1. tetragonal O6 Pb2 Sn1 Zr1 [I4mm]: PBEsol total-energy difference E − E(ordered Pmm2) -14.57 meV per atom